HoAgPb (P6₃mc), (101̄0) slab, terminated by AgPb over 2 Ho
functional: r²SCAN
surface formation energy: 1.20 J/m²

Rb₂K₂OI₂ (I4/mmm), I-on-O antisite (I_O)
functional: HSE
remark: further charges may be stable
(+/0) donor level above the valence band: 2.30 eV
(+/0) donor level below the conduction band: 0.14 eV

rubidium ozonide (P2₁/c), (101̄) slab, terminated by O over Rb, from the bulk band edges
functional: r²SCAN
electron affinity: 3.29 eV

TcP₃ (Pnma), (011) slab, terminated by P over TcP₂
functional: r²SCAN
work function: 4.99 eV